At the DFT-r2SCAN level, monoclinic Gd5Y3O12 (gadolinium yttrium oxide) (C2/c) (remark: the magnetic order is undecided) shows a maximum local magnetic moment of 6.85 Bohr magnetons, a magnetization of 0.00 T and a lowest energy among non-FM spin configurations, referenced to FM of -4 meV per magnetic atom.